First-principles data

With hybrid DFT (HSE06), we obtain for O3SbTl (space group R-3) a theoretical smallest valence-to-conduction band separation at the same k-point of 3.53 eV.
Calculations on the (10-10) surface of zirconium nickel antimonide Zr5NiSb3 (space group P6_3/mcm) (spin-unpolarized) with DFT (r2SCAN) yield an E_vac − E_F of 4.10 eV.